Simulation summary

At the PET-MAD level, Zr3O (R-3c) (temperature: 1200) shows a maximum minus minimum axial CTE (300–1200 K, uMLIP MD) of 1.5 ×10⁻⁶ K⁻¹.